| Crystal | Space group | Case | Functional | Remark | Result |
|---|---|---|---|---|---|
| reaction Co(Cp)* + H* → Co* + CpH* on Co/Si-terminated CoSi2(110) | - | - | rev-vdW-DF2 | this method missed its lab check; the saddle is only one stage's, and another may be higher; DFT didn't follow the whole path | barrier height from the separately adsorbed reactants 0.93 eV |
| wurtzite-type ZnO(0001) capacitor with Ta-terminated TaC(111) electrodes at zero bias | - | 8 cation planes thick, rock-salt TaC strained to fit the film, single domain | RPBE on r²SCAN+rVV10 geometries | the same calculation in r2SCAN+rVV10 missed its lab check; an interface reacted; sensitive to the k-mesh; carriers spilled into the film in r2SCAN+rVV10, so barriers and fields reflect a pinned band edge, not the interface; includes any change in the interface's bonding | n-type Schottky barrier for P away from the electrode relative to P toward it -0.86 eV |
| polar o-ZrO2 co-doped on the cation sublattice with Y (6.25%) and V (6.25%) | - | stress-free, one quasi-random Zr28Y2V2O64 cell | LDA | not checked against measurements | lattice parameter a 5.234 Å; unit-cell parameter b 5.012 Å; cell length c 5.044 Å |
| clean (111) surface of Cu | - | reaction Cl* + AlMe2* → AlMe2Cl (ligand's removal by a reducing agent's fragment; following AlMe2Cl → AlMe2* + Cl*; the grafted Al is bonded to three Cu of the surface), 0.88 nm² cell | r²SCAN+rVV10 | not checked against measurements; no saddle was found | E_a from the start of the path 0.00 eV; overall kinetic barrier for reaction and desorption (largest cumulative climb between any state and a later one) 1.32 eV |
| clean Si0.75Ge0.25(001)-(2×1) surface, pseudomorphically strained to Si (−1.0% strain) | - | reaction N (adatom) + Si (top layer) → N (top layer) + Si (adatom) (an adatom's exchange into the top layer), 2.36 nm² cell | HSE06-D3(BJ)//r²SCAN+rVV10 | not checked against measurements; may be too high, as neighbouring dimers tilt alike at a saddle; one random arrangement of the alloy | barrier height 0.91 eV; E_a,rev (from an intermediate) 0.31 eV |
| bare 4H-SiC(11-20) | - | recoil ejection of Si from the surface, kick along the outward normal to the Si atom, which has 3 Si-C bonds to the surface and lies 0.23 Å below the highest atom, 1.07 nm² cell at 0 K, one trajectory after a recoil of 14.0 eV | r²SCAN molecular dynamics | - | restoring force F acting on the recoiling Si atom at 5.59 fs 3.93 eV/Å; restoring force F acting on the recoiling Si atom at 11.55 fs 4.27 eV/Å; restoring force F acting on the recoiling Si atom at 16.89 fs 3.59 eV/Å; restoring force F acting on the recoiling Si atom at 23.88 fs 4.98 eV/Å; restoring force F acting on the recoiling Si atom at 32.11 fs 4.35 eV/Å; restoring force F acting on the recoiling Si atom at 42.21 fs 3.11 eV/Å |
| reduced-density amorphous InGaZnO4 (ρ = 5.53 g cm⁻³) | - | O atom (bonded to 2 Ga and 1 Zn; 3.62 Å from the defect) at interstitial H (charge +1; as a hydroxyl; nearest metals Ga at 2.3 Å, Zn at 2.4 Å, Zn at 2.5 Å, Zn at 2.5 Å and Ga at 2.9 Å) | r2SCAN | such values missed their lab check; a learned potential made the glass | ¹⁷O quadrupolar coupling constant C_Q 5.15 MHz; electric field gradient asymmetry parameter 0.10 |
| wurtzite AlN | No. 186 | C_N-Hf_Al pair, charge -1, spin 1/2, about Cs symmetry, nucleus: Al with 4 N at 1.85 to 1.90 Å, 5.32 Å from the atom with the most spin, mean of 2 alike | HSE06 | the isotropic part lacks core polarization | aluminum-27 A-tensor principal value closest to zero 22.7 MHz; aluminum-27 A-tensor principal value ranked second by magnitude 22.8 MHz; ²⁷Al principal hyperfine constant A_ii (largest in magnitude) 25.9 MHz |
| Ni2Si | Pnma | P on Si's site near Si on Ni's site, replacing one 4c Ni atom whose nearest neighbor is Si at 2.29 Å | r²SCAN + defect scattering theory | not checked against measurements; another form has nearly the same energy | Δρ_0,avg/c in the dilute limit 25.5 μΩ cm per at.%; specific residual resistivity along the a axis (dilute limit) 21.8 μΩ cm per at.%; specific residual resistivity along the b axis (dilute limit) 25.3 μΩ cm per at.%; c-axis residual resistivity per atomic percent in the dilute limit 29.3 μΩ cm per at.% |
| reaction cyclo[C(CH3)(CHC(CH3)(O))OSi]* → SiOC(CH3)(CHC(CH3)(O))* on Rh(100) | - | - | optB88-vdW//rev-vdW-DF2 | the same calculation in rev-vdW-DF2 missed its lab check; further bonds break past the saddle | activation energy from the adsorbed reactant 1.29 eV |
| TaN | No. 187 | I_i center, I takes a site of N and pushes that atom out, under 1 bar each of HI and H2, if no compound forms | r2SCAN | not checked against measurements; the small cell strains the interstitial, raising its energy | log₁₀ solubility of I (I/host atomic ratio) at 100 °C -224.6; log₁₀ solubility of I (I/host atomic ratio) at 400 °C -127.1; log₁₀ solubility of I (I/host atomic ratio) at 800 °C -81.7 |
| amorphous multicomponent oxide with In, Ga and Zn cations in a mole ratio of 2:1:2 | - | Zn atom (bonded to 4 O; 2.62 Å from the defect) at an O vacancy with one H 2.3 Å away (charge -1; as H on metal; the missing O was bonded to 2 In and 1 Zn; the metals nearest to the vacant site are In at 1.6 Å, In at 1.8 Å, Zn at 2.3 Å, Zn at 2.8 Å and Zn at 3.3 Å) | LAK on r²SCAN geometries | such values missed their lab check; a learned potential made the glass; metals trap two of the electrons, and in HSE06 such forms are almost never as stable as charge +1 | ⁶⁷Zn NQCC (C_Q) -14.4 MHz |
| amorphous Ga-Zn oxide (Ga:Zn = 1:5) | - | Zn atom (bonded to 4 O; 3.96 Å from the defect) at an O vacancy holding two H (charge +2; as one H on metal and a hydroxyl; the missing O was bonded to 1 Ga and 3 Zn; nearest metals Ga at 1.8 Å, Zn at 1.9 Å, Zn at 2.5 Å, Ga at 3.2 Å and Zn at 3.2 Å) | HSE06 on r²SCAN geometries | such values missed their lab check; a learned potential made the glass | ⁶⁷Zn NQCC (C_Q) 22.3 MHz |
| HfO2/SiO2 on a Si(110) substrate | - | Si dangling bond (backed by three Si, a centre of the Pb family) with added H near the interface, 0.6 Å into the Si from interface 4, the lower (110) face of Si against SiO2 | r2SCAN | one site in one model; a lower structure may be missing; the same calculation in HSE06 missed its lab check | ΔE_pass (molecular H2 reference, E_F at Si midgap, negative if exothermic) -1.10 eV |
| decomposition of surface-bound CH3CH2OH to surface-bound CH3CH2O and H on Mo(110) with 2.9 coadsorbed (CH3)3CN per nm² | - | 1.75 nm² cell | r²SCAN+rVV10//rev-vdW-DF2 | the same calculation in rev-vdW-DF2 missed its lab check on clean surfaces' barriers; any barrier to entering the layer is left out | E_TS − E(gas-phase reactant) -0.35 eV |
| ZrO2(-111) (monoclinic, clean surface) | - | surface O atom (bonded to 3 Zr, and to Zr of the adsorbate; 0.4 Å below the adsorbate-free surface's top heavy atom) beside intact adsorbed Zr(NMe2)4, coverage 0.75 per nm² | r²SCAN+rVV10 | at best metastable, as a reacted form is lower | O-Zr bond length (min) 2.17 Å; length of the longest oxygen–zirconium bond 2.38 Å; surface–adsorbate O–Zr bond length 2.39 Å |
| second intermediate in the aqueous oxidation of the Si-C bond of Si(OH)F2-CH2SiH3 (a cluster model of SiC or SiCO) by H2O2 with F⁻ | - | 3 further explicit waters, etchant at 1 mol/L, its parts already together, multistep oxidation; at this point: adduct | B3LYP-D4/C-PCM | - | Si–C(leaving group) distance 1.914 Å |
| amorphous In-Zn oxide (In:Zn = 1:5) | - | Zn atom (with a share of the trapped electrons; neighbours O at 1.92, 1.95 and 2.29 Å; nearest metal Zn at 2.43 Å; 2.55 Å from the defect) at interstitial H (charge -1; as a hydroxyl; nearest metals Zn at 2.4 Å, Zn at 2.4 Å, Zn at 2.5 Å, Zn at 2.6 Å and Zn at 2.6 Å) | HSE06 on r²SCAN geometries | such values missed their lab check; a learned potential made the glass; it may ionize in a larger cell; metals trap two of the electrons, and in HSE06 such forms are almost never as stable as charge +1; includes a lasting rearrangement of the glass | ⁶⁷Zn NQCC (C_Q) 35.0 MHz; electric field gradient asymmetry parameter 0.55 |
| alpha-Al2O3 | - | Mg_Al-Si_Al pair, in its lowest form at each charge | DD-r²SCAN | not checked against measurements | relaxation volume in charge state +1 with the Fermi level at the valence band maximum 2.7 Å3; relaxation volume in charge state +1 with the Fermi level at the conduction band minimum 10.7 Å3 |
| β-Ga2O3 | No. 12 | In_Ga-Li_Ga pair, charge -1, spin 1/2, on the Ga site with 4 O at a mean 1.84 Å and the Ga site with 6 O at a mean 2.00 Å, about C1 symmetry | DD-PBE0 on HSE06 geometries | - | integrated spin density summed over all Ga sites -0.01 electrons; integrated spin density summed over all In sites 0.00 electrons; integrated spin density summed over all Li sites 0.00 electrons; integrated spin density summed over all O sites 1.02 electrons |
| GaAs | No. 216 | Zn interstitial at the As core of the vacancy-type Frank partial, Burgers vector 1/3⟨111⟩, line along ⟨110⟩, fault plane (111), lowest core structure found, one defect per 16.0 Å of line | HSE06 on r²SCAN geometries | the same calculation in r2SCAN missed its lab check in Si | segregation energy from the bulk (charge state +2) to the dislocation core (charge state 0), Fermi level at mid-gap, sign chosen so that positive means attraction 2.19 eV; segregation energy to the dislocation for charge state +2, sign chosen so that positive means attraction 1.89 eV; segregation energy to the dislocation for charge state 0, sign chosen so that positive means attraction 2.40 eV |
| HCOOH(ads) → HCO(ads) + OH(ads) on Ru(0001) at an acac precoverage of 2.5 nm⁻² | - | 1.59 nm² cell, acac: acetylacetonate | harmonic transition-state theory on rev-vdW-DF2 | this method missed its lab check on clean surfaces' barriers; an adsorbed state may be short-lived | log10 of the reverse reaction rate per site in s⁻¹ at unit coverages and 300 °C 4.0 |
| bare Ge(100), with buckled dimers (p(2×2)) | - | In atom (in CH3In; bonded to C, and to 2 Ge of the surface) of the adsorbed product of the step InMe2* → InMe* + Me* (earlier: InMe3 dissociates at its bond to Me), coverage 0.78 per nm² | r²SCAN ΔSCF on r²SCAN+rVV10 geometries | its lab check passed, but had no case like this; its calibration, in a metal, may not carry over; the product may have lower forms | E_B(In 3d5/2) (adsorbate-free surface E_vac = 0, calibrated to one experimental line) 449.03 eV |
| clean (110) surface of Ta | - | reaction TiCl3* → TiCl2* + Cl* (further dissociation; following TiCl4 → TiCl3* + Cl*; the grafted Ti is bonded to four Ta of the surface), 1.23 nm² cell | r²SCAN+rVV10 | - | zero point energy correction to the activation barrier from the path's start -0.01 eV; zero-point energy correction to the reaction energy 0.00 eV |